Calculated properties

Formula, Symmetry, Case, Method, Result
IrSbS4, No. 12, electrons, HSE06 + SOC, Seebeck coefficient at 900 K and a carrier concentration of 1e+18 cm⁻³ -764 μV K⁻¹; Seebeck coefficient at 900 K and a carrier concentration of 1e+19 cm⁻³ -566 μV K⁻¹; Seebeck coefficient at 900 K and a carrier concentration of 1e+20 cm⁻³ -370 μV K⁻¹; Seebeck coefficient at 900 K and a carrier concentration of 1e+21 cm⁻³ -188 μV K⁻¹
Mg3WO6, No. 148, electrons, HSE06 + SOC, Seebeck coefficient at 600 K and a carrier concentration of 1e+18 cm⁻³ -822 μV K⁻¹; Seebeck coefficient at 600 K and a carrier concentration of 1e+19 cm⁻³ -623 μV K⁻¹; Seebeck coefficient at 600 K and a carrier concentration of 1e+20 cm⁻³ -425 μV K⁻¹; Seebeck coefficient at 600 K and a carrier concentration of 1e+21 cm⁻³ -228 μV K⁻¹